With r2SCAN, we obtain for LaNi<sub>4</sub>Si<sub>4</sub> (Cmcm) a V/N of 14.2 A^3/atom.
Calculations on Li<sub>2</sub>B<sub>2</sub>H<sub>7</sub>(BH<sub>4</sub>) (P1) with PBE yield a V/N of 10.8 A^3/atom.
With r2SCAN+rVV10, we obtain for PbSn<sub>2</sub>IF<sub>5</sub> (Cm) a total magnetic moment per atom of 0.00 μB per atom.
Calculations on Tl<sub>2</sub>AgBSe<sub>4</sub> (P-1) with PBEsol yield a V/N of 24.8 A^3/atom.